formula; symmetry; system; method; result
Zr2FeCu3; R-3m, #166; cell parameters taken from Zr2FePt3; optB86b-vdW; "electronic DOS in a window of about ±0.2 eV centered on the Fermi energy 1.237 states/eV per atom; near-EF spin polarization -24.42 %; maximum site-projected spin moment 2.030 Bohr magnetons"
PtMoS2Te2; P-6m2; -; PBE; electronic DOS in a window of about ±0.2 eV centered on the Fermi energy 0.560 states/eV per atom
TaMoS4; -; freestanding sheet; LDA (VWN); electronic DOS in a window of about ±0.2 eV centered on the Fermi energy 0.450 states/eV per atom
TiTaGe2Si2; F222, #22; -; PBEsol; electronic DOS in a window of about ±0.2 eV centered on the Fermi energy 0.290 states/eV per atom
Ag3NiAl4; R3, #146; cell parameters taken from Pt3NiAl4; r²SCAN+rVV10; electronic DOS in a window of about ±0.2 eV centered on the Fermi energy 0.198 states/eV per atom
rock-salt NbN; -; -; PBE; "electronic DOS in a window of about ±0.2 eV centered on the Fermi energy 0.497 states/eV per atom; mean carrier speed at the Fermi energy 8.185 10⁵ m/s; total energy per atom referenced to the wurtzite (B4) structure -212.2 meV/atom"
LiCa2In; Fm-3m, #225; -; PBE+D3(BJ); "electronic DOS in a window of about ±0.2 eV centered on the Fermi energy 0.556 states/eV per atom; mean carrier speed at the Fermi energy 3.529 10⁵ m/s; Voigt–Reuss–Hill shear modulus 21.58 GPa; modulus of elasticity (Hill average) 52.39 GPa; stiffness matrix element C11 45.88 GPa; stiffness matrix element C12 22.79 GPa"
CdAg; Pm-3m; -; PBE; "electronic DOS in a window of about ±0.2 eV centered on the Fermi energy 0.267 states/eV per atom; mean carrier speed at the Fermi energy 14.91 10⁵ m/s; unscreened plasma energy averaged over polarisation directions 8.954 eV; orientation-averaged ρλ product 9.312 10⁻¹⁶ Ω m²"